Calculated properties

When the first intermediate in the aqueous cleavage of the Si-N bond of Si(NH2)2-NH in the ring Si(NH2)2NH(SiH2NH) (a cluster model of silicon nitride) by HF2⁻ (3 further explicit waters, etchant at 1 mol/L, associative path; at this point: adduct) is calculated with ωB97M-V/SMD//B3LYP-D4, the Si–N(leaving group) Wiberg bond index is 0.72, the IAO partial charge of the central Si is 1.77 e, the intrinsic atomic orbital (IAO) charge of the departing nitrogen is -1.20 e and the Si-F WBO (newly formed bond) is 0.48.
When randomly distributed C interstitials in orthorhombic TiSi₂ [Fddd] (6.2 for every 100 atomic sites of the perfect crystal) is calculated with LDA on PBEsol geometries (remark: a cell changed shape, which a film might not allow), the density of states at the Fermi level is 0.30 states/(eV atom).
We ran optB88-vdW//rev-vdW-DF2 on a single Cl atom bound to the Si-terminated tetragonal MoSi₂(112) slab already carrying 19.4 Mo adatoms per nm² (supercell area of 1.24 nm²) (remark: the same calculation in rev-vdW-DF2 missed its lab check on clean surfaces; the surface itself rearranges; the layer rearranges into a lower form than its reference) and found that its adsorption energy ΔE_ads (exothermic negative) is -4.97 eV and its adsorption energy difference from the bare surface (positive if weaker) is -1.20 eV.
We ran GGA-PBEsol on GaN (wurtzite), Zn content 8.33% and Si content 8.33% of cation sites ((0001)-oriented film at 0% biaxial strain, single Ga₄₀Zn₄Si₄N₄₈ special quasirandom structure, monodomain) (remark: not checked against measurements) and found that its stiffness matrix element C11 is 339 GPa, its stiffness matrix element C12 is 128 GPa, its stiffness matrix element C13 is 95 GPa, its stiffness matrix element C33 is 373 GPa and its stiffness matrix element C44 is 90 GPa.
When the reaction O-Si(nPr)(OMe)2* + H → O-Si(OMe)2* + C3H8 (ligand's removal by a hydrogen atom; following O-H* + Si(nPr)(OMe)3 → O-Si(nPr)(OMe)2* + MeOH; the grafted Si is bonded to one O of the surface) on α-cristobalite SiO2(101) with 4.9 single silanols per nm² (1.63 nm² cell) is calculated with HSE06-D3(BJ)//r2SCAN+rVV10 (remark: not checked against measurements), the E_ads before reaction (negative = bound) is -0.01 eV, the reaction energy ΔE, separated reactants → separated products is -0.30 eV, the energy of the adsorbed products relative to the separated reactants, before desorption is -0.63 eV and the desorption energy of the volatile product is 0.33 eV.
When an I atom (bonded to Si of the surface) of reacted SiH2I2 (split into H2ISi (on Ge and Si) and I (on Si)) on bare Si0.5Ge0.5(100), with buckled dimers (p(2×2)) (coverage 0.82 per nm²) is calculated with r2SCAN on r2SCAN+rVV10 geometries (remark: one random arrangement of the alloy; other products may be lower), the initial-state Bader charge of I (no core hole) is -0.54 e, the Bader charge on core-ionised I, counting the hole's positive charge is 0.07 e and the adsorbate Bader electron gain in the core-hole state (overstates charge transfer) is 0.31.
We ran r2SCAN + Landauer transport on the asymmetric 43.1° grain boundary (3 -15 5)/(13 -9 3) (Σ37) in fcc Cu (remark: this method missed its lab check) and found that its RA product is 0.206 fΩ m², its average electron reflection coefficient, incident from the (3 -15 5) grain is 18.5 %, its average electron reflection coefficient, incident from the (13 -9 3) grain is 19.7 % and its conductance per area from the Landauer formula is 0.9252 ×10¹⁵ S/m².
When an In atom (bonded to 5 O; 2.95 Å from the defect) at an O vacancy (charge 0; the missing O was bonded to 3 In; nearest metals In at 2.0 Å, Zn at 2.2 Å, In at 2.4 Å, In at 2.5 Å and In at 2.9 Å) in amorphous In-Ga-Zn oxide (In:Ga:Zn = 5:1:3) is calculated with r²SCAN (remark: not checked against measurements; a learned potential made the glass; the structure isn't a minimum in HSE06; it may ionize in a larger cell; with the core hole its sign may differ), the initial-state In 1s binding energy relative to the average for indium in the defect-free film is -0.05 eV and the initial-state In 1s core-level binding energy shift relative to the same atom in the defect-free structure is 0.04 eV.
We ran LAK on r2SCAN geometries on an In atom (bonded to 6 O; 3.73 Å from the defect) at an O vacancy holding one H (charge -1; as H on metal; the missing O was bonded to 2 In and 1 Ga; nearest metals In at 1.7 Å, In at 1.8 Å, In at 2.1 Å, In at 3.0 Å and In at 3.6 Å) in amorphous In-Ga-Zn-O (In:Ga:Zn = 4:1:1) (remark: such values missed their lab check, which had only other elements; a learned potential made the glass; it may ionize in a larger cell; metals trap two of the electrons, and in HSE06 such forms are almost never as stable as charge +1) and found that its indium-115 quadrupolar coupling C_Q is -132 MHz.
We ran r2SCAN+rVV10 on the reaction O-H* + HfCp2Cl2 → O-Hf(C5H5)Cl2* + CpH (HfCp2Cl2 = dichlorobis(cyclopentadienyl)hafnium) on amorphous WO3 with 4.1 OH per nm² (a model of tungsten's native oxide) (1.46 nm² cell) (remark: not checked against measurements; one patch of a glass that a learned potential made) and found that its adsorbed-product state energy with respect to the isolated reactants is -0.67 eV, its overall reaction energy, separated reactants to separated products is -0.23 eV and its ΔE_des (gaseous product) is 0.44 eV.
When Au_Zr in monoclinic ZrO₂ (lowest-energy structure taken separately for each charge) is calculated with DD-r2SCAN (remark: not checked against measurements), the relaxation volume (charge state -1, electron reservoir at the VBM) is 3.1 Å³, the relaxation volume in charge state -1 with the Fermi level at the conduction band minimum is 2.8 Å³, the ∂E^f/∂ε_biax, (001) plane, tensile ε > 0, q = -1, E_F = VBM is -144 meV/% and the strain derivative of the defect formation energy under uniaxial tension along [100], charge state -1, Fermi level at the VBM is -15 meV/%.
When the MoH2(EtCp)2/N₂O thermal ALD process for Mo on Mo(110) (doses: 10 Pa for 2 s then 100 Pa for 10 s, with 5 s purges) is calculated with a mean-field microkinetic model on RPBE//rev-vdW-DF2 (worse than guessing on published processes) (remark: this model missed its lab check; the precursor already loosens a ligand as it lands; the model has no sink for the precursor's carbon, so any that stays limits growth; saturation is unsure, as dense layers rebuild the surface; self-limited growth; the precursor alone deposits more if its residues can form a compound), the net Mo loading per cycle at T = 300 °C is 11 atoms/nm² and the net Mo loading per cycle at T = 400 °C is 3.2 atoms/nm².